Calculated properties

TASK run on near-interface H interstitial at Si3N4 on GaN(1-100), 5.8 Å into the GaN from interface 2, bonded to 1 Ga + 1 N at charge +1, bonded to 3 Ga at charge -1 (remark: one site in one model; a metastable level in HSE06; the H stays a proton, with its electrons on the stack's own atoms; the same calculation in HSE06 missed its lab check) finished: E_t − E_v (0/-1), GaN = 1.42 eV